Calculated properties

## RhCuGa2 [I-4m2]
GGA-PBEsol results
elastic constant C13: 107.7 GPa
elastic constant C33: 242.9 GPa
elastic constant C44: 64.62 GPa
isotropic Poisson ratio (VRH): 0.350

## As2 Ca1 [Cmcm]
r²SCAN results
atomic volume: 22.5 Å³ per atom